Calculated properties

At the HSE06 on r2SCAN geometries level, a Zn atom (bonded to 4 O at 1.97 to 1.99 Å) in amorphous InGaZnO4 (cooled at 3 K/ps) (defect-free, quenched sample 8) (remark: such values missed their lab check; a learned potential made the glass) shows a ⁶⁷Zn quadrupole coupling constant (C_Q) of -17.5 MHz.